With scalar-relativistic LDA, we obtain for an isolated pair of neutral Ar and Br atoms (lowest electronic state found, head-on collision, by centre-of-mass energy) (remark: not checked against measurements) a classical turning point at 1000 eV of 0.531 Å and a classical turning point at 3000 eV of 0.3572 Å.

With scalar-relativistic MP2, we obtain for an isolated neutral O–Cu atom pair (lowest electronic state found, head-on collision, vs. center-of-mass energy) (remark: not checked against measurements) a classical turning point at 1 eV of 1.312 Å, a classical turning point at 3 eV of 1.254 Å, a classical turning point at 10 eV of 1.138 Å, a classical turning point at 30 eV of 0.973 Å, a classical turning point at 100 eV of 0.751 Å and a classical turning point at 300 eV of 0.560 Å.

With scalar-relativistic r²SCAN, we obtain for an isolated pair of neutral F and Pt atoms (lowest electronic state found, head-on collision, by centre-of-mass energy) (remark: not checked against measurements) a classical turning point at 1000 eV of 0.507 Å and a classical turning point at 3000 eV of 0.3453 Å.

Calculations on an isolated neutral B–S atom pair (lowest electronic state found, head-on collision, vs. center-of-mass energy) with scalar-relativistic ωB97M-V (remark: not checked against measurements) yield a classical turning point at 1 eV of 1.213 Å, a classical turning point at 3 eV of 1.175 Å, a classical turning point at 10 eV of 1.081 Å, a classical turning point at 30 eV of 0.929 Å, a classical turning point at 100 eV of 0.679 Å and a classical turning point at 300 eV of 0.4604 Å.

With scalar-relativistic MP2, we obtain for an isolated pair of neutral Ag and Hf atoms (lowest electronic state found, head-on collision, by centre-of-mass energy) (remark: not checked against measurements) a classical turning point at 300 eV of 0.952 Å.

Calculations on an isolated neutral V–Ge atom pair (lowest electronic state found, head-on collision, vs. center-of-mass energy) with scalar-relativistic PBE0 (remark: not checked against measurements) yield a classical turning point at 1000 eV of 0.532 Å and a classical turning point at 3000 eV of 0.3738 Å.

Calculations on an isolated neutral Si–Hf atom pair (lowest electronic state found, head-on collision, vs. center-of-mass energy) with scalar-relativistic ωB97M-V (remark: not checked against measurements; lacks spin-orbit coupling, which matters here) yield a classical turning point at 1 eV of 1.820 Å, a classical turning point at 3 eV of 1.727 Å, a classical turning point at 10 eV of 1.538 Å, a classical turning point at 30 eV of 1.306 Å and a classical turning point at 100 eV of 1.037 Å.

With scalar-relativistic PBE0, we obtain for an isolated neutral H–Sn atom pair (lowest electronic state found, head-on collision, vs. center-of-mass energy) (remark: not checked against measurements) a classical turning point at 1 eV of 1.238 Å, a classical turning point at 3 eV of 1.154 Å, a classical turning point at 10 eV of 0.984 Å, a classical turning point at 30 eV of 0.768 Å, a classical turning point at 100 eV of 0.527 Å and a classical turning point at 300 eV of 0.3547 Å.

Calculations on an isolated neutral Cs–Hg atom pair (lowest electronic state found, head-on collision, vs. center-of-mass energy) with scalar-relativistic r²SCAN (remark: not checked against measurements) yield a classical turning point at 1 eV of 2.768 Å, a classical turning point at 3 eV of 2.361 Å, a classical turning point at 10 eV of 1.962 Å, a classical turning point at 30 eV of 1.634 Å, a classical turning point at 100 eV of 1.310 Å and a classical turning point at 300 eV of 1.048 Å.

With scalar-relativistic MP2, we obtain for an isolated pair of neutral Br and Ag atoms (lowest electronic state found, head-on collision, by centre-of-mass energy) (remark: not checked against measurements) a classical turning point at 1000 eV of 0.655 Å and a classical turning point at 3000 eV of 0.4667 Å.

Calculations on an isolated neutral Zn–Ir atom pair (lowest electronic state found, head-on collision, vs. center-of-mass energy) with scalar-relativistic ωB97M-V (remark: not checked against measurements; lacks spin-orbit coupling, which matters here) yield a classical turning point at 1 eV of 1.929 Å, a classical turning point at 3 eV of 1.808 Å, a classical turning point at 10 eV of 1.609 Å, a classical turning point at 30 eV of 1.377 Å and a classical turning point at 100 eV of 1.111 Å.

Calculations on an isolated neutral Mg–S atom pair (lowest electronic state found, head-on collision, vs. center-of-mass energy) with scalar-relativistic ωB97M-V (remark: not checked against measurements) yield a classical turning point at 1 eV of 1.676 Å, a classical turning point at 3 eV of 1.587 Å, a classical turning point at 10 eV of 1.400 Å, a classical turning point at 30 eV of 1.137 Å, a classical turning point at 100 eV of 0.825 Å and a classical turning point at 300 eV of 0.602 Å.

With scalar-relativistic ωB97M-V, we obtain for an isolated pair of neutral B and C atoms (lowest electronic state found, head-on collision, by centre-of-mass energy) (remark: not checked against measurements) a classical turning point at 1 eV of 1.055 Å, a classical turning point at 3 eV of 1.009 Å, a classical turning point at 10 eV of 0.896 Å, a classical turning point at 30 eV of 0.733 Å, a classical turning point at 100 eV of 0.4922 Å and a classical turning point at 300 eV of 0.3152 Å.

Calculations on an isolated neutral Kr–Nb atom pair (lowest electronic state found, head-on collision, vs. center-of-mass energy) with scalar-relativistic ωB97M-V (remark: not checked against measurements) yield a classical turning point at 1000 eV of 0.637 Å and a classical turning point at 3000 eV of 0.4577 Å.

With scalar-relativistic PBE0, we obtain for an isolated neutral Ne–Na atom pair (lowest electronic state found, head-on collision, vs. center-of-mass energy) (remark: not checked against measurements) a classical turning point at 1 eV of 1.760 Å, a classical turning point at 3 eV of 1.510 Å, a classical turning point at 10 eV of 1.256 Å, a classical turning point at 30 eV of 1.031 Å, a classical turning point at 100 eV of 0.743 Å and a classical turning point at 300 eV of 0.4971 Å.

With scalar-relativistic CCSD(T), we obtain for an isolated neutral Li–Cd atom pair (lowest electronic state found, head-on collision, vs. center-of-mass energy) (remark: not checked against measurements) a classical turning point at 1000 eV of 0.3279 Å and a classical turning point at 3000 eV of 0.1952 Å.

With scalar-relativistic CCSD(T), we obtain for an isolated neutral C–Ca atom pair (lowest electronic state found, head-on collision, vs. center-of-mass energy) (remark: not checked against measurements) a classical turning point at 1 eV of 1.649 Å, a classical turning point at 3 eV of 1.456 Å, a classical turning point at 10 eV of 1.181 Å, a classical turning point at 30 eV of 0.952 Å, a classical turning point at 100 eV of 0.730 Å and a classical turning point at 300 eV of 0.522 Å.

With scalar-relativistic PBE0, we obtain for an isolated neutral K–Nb atom pair (lowest electronic state found, head-on collision, vs. center-of-mass energy) (remark: not checked against measurements) a classical turning point at 1 eV of 2.206 Å, a classical turning point at 3 eV of 1.947 Å, a classical turning point at 10 eV of 1.641 Å, a classical turning point at 30 eV of 1.365 Å, a classical turning point at 100 eV of 1.061 Å and a classical turning point at 300 eV of 0.811 Å.

Calculations on an isolated neutral He–Ag atom pair (lowest electronic state found, head-on collision, vs. center-of-mass energy) with scalar-relativistic CCSD(T) (remark: not checked against measurements) yield a classical turning point at 1 eV of 1.746 Å, a classical turning point at 3 eV of 1.417 Å, a classical turning point at 10 eV of 1.126 Å, a classical turning point at 30 eV of 0.883 Å, a classical turning point at 100 eV of 0.632 Å and a classical turning point at 300 eV of 0.4437 Å.

With scalar-relativistic CCSD(T), we obtain for an isolated neutral Y–Pd atom pair (lowest electronic state found, head-on collision, vs. center-of-mass energy) (remark: not checked against measurements) a classical turning point at 1 eV of 1.781 Å, a classical turning point at 3 eV of 1.711 Å, a classical turning point at 10 eV of 1.567 Å, a classical turning point at 30 eV of 1.376 Å, a classical turning point at 100 eV of 1.132 Å and a classical turning point at 300 eV of 0.911 Å.

With scalar-relativistic PBE0, we obtain for an isolated neutral Be–Lu atom pair (lowest electronic state found, head-on collision, vs. center-of-mass energy) (remark: not checked against measurements) a classical turning point at 1 eV of 1.929 Å, a classical turning point at 3 eV of 1.715 Å, a classical turning point at 10 eV of 1.343 Å, a classical turning point at 30 eV of 1.060 Å, a classical turning point at 100 eV of 0.793 Å and a classical turning point at 300 eV of 0.572 Å.

With scalar-relativistic LDA, we obtain for an isolated neutral Mg–Si atom pair (lowest electronic state found, head-on collision, vs. center-of-mass energy) (remark: not checked against measurements) a classical turning point at 1000 eV of 0.365 Å and a classical turning point at 3000 eV of 0.2247 Å.

With scalar-relativistic Hartree-Fock, we obtain for an isolated pair of neutral S and Mn atoms (lowest electronic state found, head-on collision, by centre-of-mass energy) (remark: not checked against measurements) a classical turning point at 1000 eV of 0.467 Å and a classical turning point at 3000 eV of 0.3085 Å.

With scalar-relativistic MP2, we obtain for an isolated neutral Nb–Hf atom pair (lowest electronic state found, head-on collision, vs. center-of-mass energy) (remark: not checked against measurements; lacks spin-orbit coupling, which matters here; far from CCSD(T), as second order isn't enough) a classical turning point at 10 eV of 1.532 Å and a classical turning point at 30 eV of 1.373 Å.

Calculations on an isolated neutral Ga–Cs atom pair (lowest electronic state found, head-on collision, vs. center-of-mass energy) with scalar-relativistic LDA (remark: not checked against measurements) yield a classical turning point at 1000 eV of 0.657 Å and a classical turning point at 3000 eV of 0.4658 Å.

Calculations on an isolated neutral Li–Co atom pair (lowest electronic state found, head-on collision, vs. center-of-mass energy) with scalar-relativistic r²SCAN (remark: not checked against measurements; r2SCAN's free Co atom has a configuration that isn't the lowest in CCSD(T)) yield a classical turning point at 1 eV of 1.475 Å, a classical turning point at 3 eV of 1.294 Å, a classical turning point at 10 eV of 1.041 Å, a classical turning point at 30 eV of 0.827 Å and a classical turning point at 100 eV of 0.605 Å.

With scalar-relativistic LDA, we obtain for an isolated neutral Br–Rh atom pair (lowest electronic state found, head-on collision, vs. center-of-mass energy) (remark: not checked against measurements) a classical turning point at 1 eV of 1.716 Å, a classical turning point at 3 eV of 1.660 Å, a classical turning point at 10 eV of 1.531 Å, a classical turning point at 30 eV of 1.350 Å, a classical turning point at 100 eV of 1.114 Å and a classical turning point at 300 eV of 0.889 Å.

With scalar-relativistic ωB97M-V, we obtain for an isolated neutral Ca–In atom pair (lowest electronic state found, head-on collision, vs. center-of-mass energy) (remark: not checked against measurements) a classical turning point at 1000 eV of 0.600 Å and a classical turning point at 3000 eV of 0.4082 Å.

Calculations on an isolated neutral Zn–Sb atom pair (lowest electronic state found, head-on collision, vs. center-of-mass energy) with scalar-relativistic PBE0 (remark: not checked against measurements) yield a classical turning point at 1000 eV of 0.635 Å and a classical turning point at 3000 eV of 0.4571 Å.

With scalar-relativistic PBE0, we obtain for an isolated neutral Ge–Pt atom pair (lowest electronic state found, head-on collision, vs. center-of-mass energy) (remark: not checked against measurements; lacks spin-orbit coupling, which matters here) a classical turning point at 1 eV of 1.705 Å, a classical turning point at 3 eV of 1.657 Å, a classical turning point at 10 eV of 1.542 Å, a classical turning point at 30 eV of 1.372 Å, a classical turning point at 100 eV of 1.140 Å and a classical turning point at 300 eV of 0.908 Å.

With scalar-relativistic r²SCAN, we obtain for an isolated neutral Ni–Se atom pair (lowest electronic state found, head-on collision, vs. center-of-mass energy) (remark: not checked against measurements) a classical turning point at 1 eV of 1.601 Å, a classical turning point at 3 eV of 1.540 Å, a classical turning point at 10 eV of 1.407 Å, a classical turning point at 30 eV of 1.224 Å, a classical turning point at 100 eV of 0.994 Å and a classical turning point at 300 eV of 0.790 Å.

With scalar-relativistic Hartree-Fock, we obtain for an isolated neutral Hf–W atom pair (lowest electronic state found, head-on collision, vs. center-of-mass energy) (remark: not checked against measurements) a classical turning point at 300 eV of 0.973 Å, a classical turning point at 1000 eV of 0.751 Å and a classical turning point at 3000 eV of 0.573 Å.